We ran GFN1-xTB (tight binding) on ordered Si0.125Ge0.875 (P-4m2, No. 115) (8 GPa) and found that its volume is 22.0 Å³/atom.
We ran HSE on ZnCs2Cl4F (P4/mmm, No. 123) and found that its volume is 31.8 Å³/atom.
We ran rVV10 on Hf4CoAl (I422) and found that its ΔE_f is -0.23 eV/atom.
When Si3C2 (Cm, No. 8) is calculated with MEAM (force field) (remark: doubtful: it relaxed to a cell whose proportions differ from the given one's by over 8%), the volume is 11.9 Å³/atom.